Simulation summary

1. Al3Ni2 (space group P-3m1), V_Ni–B complex: r2SCAN meta-GGA (remark: not checked against measurements; the lowest interstitial has a host atom off its site, which may take a high barrier to reach; in the undisturbed crystal it would dissolve less, bind to vacancies more strongly and perhaps move faster) common logarithm of the vacancy content per matrix atom that puts half of the B in B–vacancy complexes at 100 °C -18.0, common logarithm of the vacancy content per matrix atom that puts half of the B in B–vacancy complexes at 400 °C -9.9, common logarithm of the vacancy content per matrix atom that puts half of the B in B–vacancy complexes at 800 °C -6.1
2. Ta2C (space group P-3m1), B trapped at a vacancy of Ta: r²SCAN+rVV10 on rescaled r²SCAN geometries (remark: not checked against measurements) common logarithm of the vacancy content per matrix atom that puts half of the B in B–vacancy complexes at 100 °C -21.3, common logarithm of the vacancy content per matrix atom that puts half of the B in B–vacancy complexes at 400 °C -12.2, common logarithm of the vacancy content per matrix atom that puts half of the B in B–vacancy complexes at 800 °C -8.0